CrAl₄B₁₀ (P6/mmm, no. 191)
functional: GGA-PBE
largest spin moment on one atom: 1.730 μB

Ge₄S₂SeTe (I4̄m2, no. 119)
functional: LDA
remark: without LO-TO splitting
highest zone-center phonon: 192 cm⁻¹

InGaS₂, two-dimensional crystal, under an in-plane biaxial strain of -0.5%
functional: GGA-PBEsol
remark: doubtful
electron affinity: 4.44 eV

AlBN₂ (P3m1, no. 156), -1.6% (0001) biaxial strain
functional: GGA-PBE
calculated smallest direct gap: 5.101 eV

ceria (CeO₂) (Fm3̄m, no. 225)
functional: LDA
remark: doubtful
electron effective mass: 3.29 electron masses

Co2Au2In3Al3 (Pm), +2.4% biaxial strain in the (001) plane, other dimensions held
functional: MACE-MPA-0 (machine-learned potential)
energy relative to the unstrained cell: 14.19 meV/atom
mean in-plane stress, positive in tension: 4.900 GPa

LiLaSb₂ (P4/nmm, no. 129), -2.25% (001) biaxial strain
functional: rSCAN
remark: doubtful
density of states within about 0.2 eV of the Fermi level: 0.110 states/eV per atom

Ga₂In₂AsSb₃ (Pm, no. 6)
functional: MACE-MPA-0 (machine-learned potential)
bulk modulus: 45 GPa

SnSiGe2 (P3m1), -0.8% biaxial strain in the (0001) plane
functional: PET-OMat-S (machine-learned potential)
volume: 25.5 Å³ per atom

SiO₂ (Fd3̄m, no. 227)
functional: HSEsol
calculated band gap: 7.17 eV
expt.: SiO2 (amorphous, fused silica): band gap = 9.0 eV (298 K)

BSb (F-43m)
functional: GGA-PBE
volume: 18.4 Å³ per atom

SnGeTe₂ (Cm, no. 8)
functional: GGA-PBE
volume: 30.6 Å³ per atom

Pb₂HfZrO₆ (P4/mmm, no. 123), in the unit cell of Pb₂HfTiO₆
functional: r2SCAN+rVV10
hole mass (harmonic mean over directions): 0.437 m_e

KTaO3 (Pm-3m), -3.6% biaxial strain in the (001) plane
functional: LDA
remark: doubtful
hole mass (harmonic mean over directions): 1.357 m_e

SiGe (P3m1, no. 156), at p = 2 GPa
functional: GGA-PBEsol
calculated band gap: 0.32 eV
expt.: Si0.5Ge0.5 (alloy, amorphous): optical gap = 1.43 eV (film, hydrogenated a-Si,Ge:H, about 50 at.% Ge, magnetron sputtered, Tauc plot)

PbZrO3 (Amm2), at 3 GPa
functional: HSE
calculated smallest direct gap: 3.945 eV

SiGeP₂O (P2₁, no. 4), (010) plane strained biaxially by +1.5%, remaining dimensions unchanged
functional: HSE06@PBE
calculated smallest direct gap: 2.366 eV

MgYGaO₄ (I4mm, no. 107)
functional: r²SCAN
remark: doubtful: it includes the strain energy of another functional's geometry
formation energy: -2.67 eV per atom

TaNb3V2N6 (P3m1), +0.75% biaxial strain in the (0001) plane
functional: LDA
density of states within about 0.4 eV of the Fermi level: 0.193 states/eV per atom

TiMoS₄ (Pm, no. 6)
functional: GFN1-xTB (tight binding)
volume: 17.4 Å³ per atom

corundum-type In₂O₃ (R3̄c, no. 167), +3.6% (0001) biaxial strain
functional: GGA-PBE
strain normal to the (0001) plane: -3.334 %

ZrTi₃N₄ (P4/mmm, no. 123)
functional: GGA-PBEsol
density of states within about 0.4 eV of the Fermi level: 0.411 states/eV per atom

Hf₂SnSiO₈ (Immm, no. 71)
functional: GGA-PBEsol
hole mass (harmonic mean over directions): 1.942 m_e

Cs₂PbGeI₆ (Fm3̄m, no. 225), +2% (001) biaxial strain
functional: GGA-PBEsol
volume: 45.6 Å³ per atom

Mg₄CoPt₄Sn₆ (R3m, no. 160)
functional: GGA-PBE
lattice constant a: 4.474 Å
lattice constant c: 55.16 Å

AgIn2Ge2 (I41/amd)
functional: rSCAN
remark: doubtful: it includes the strain energy of another functional's geometry
formation energy: 0.25 eV per atom

Mg₂CdO₃ (C2/m, no. 12), -0.75% (100) biaxial strain
functional: GGA-PBEsol
volume: 10.6 Å³ per atom

Ca₂CuVF₁₀ (P1̄, no. 2)
functional: PBE+U
lattice constant a: 5.639 Å
lattice constant b: 5.650 Å
lattice constant c: 8.173 Å

NbCo₃ (Pm3̄m, no. 221), in the unit cell of NbRu₃
functional: GGA-PBE
elastic Debye temperature: 343.4 K

Si₂SnGe (P31m, no. 157), -1% (0001) biaxial strain
functional: GGA-PBEsol
energy relative to the unstrained cell: 2.583 meV/atom
mean in-plane stress, positive in tension: -1.765 GPa

NiCuBC (Amm2, no. 38)
functional: LDA
formation energy: 0.32 eV per atom

CoCuAl₃ (P3m1, no. 156)
functional: GGA-PBE
calculated band gap: 0.00 eV